Within DFT (r2SCAN), the point defect V<sub>Pt</sub><sup>0</sup> in tetragonal FePtNi<sub>2</sub> [I4/mmm] (32-atom cell, from the pure elements) is found to have a formation energy of 2.02 eV.